Computed values

Task: estimate the HSE06 ΔSCF on r2SCAN geometries result for an O atom (of a hydroxyl; neighbours In at 2.17 Å (which has 6 O), In at 2.21 Å (6 O), In at 2.34 Å (6 O); H at 1.007 Å; 1.01 Å from the defect) at interstitial H (charge -1; as a hydroxyl; nearest metals In at 2.4 Å, In at 2.6 Å, In at 2.7 Å, In at 2.8 Å and Ga at 3.1 Å) in amorphous oxide of In and Ga in the atomic ratio 2:1 (remark: a learned potential made the glass; metals trap two of the electrons, and in HSE06 such forms are almost never as stable as charge +1; without the cell's charged background, about 0.2 eV higher per unit of positive charge).
Answer: core-level O 1s binding-energy shift (relative to its element's mean in the defect-free film) 1.31 eV

Task: estimate the ωB97M-V//ωB97X-D3(BJ) result for removal of one neutral fluorine atom from gaseous SiHFI₂⁻ to leave SiHI₂⁻ (remark: not checked against measurements).
Answer: dissociation energy at 0 K 4.60 eV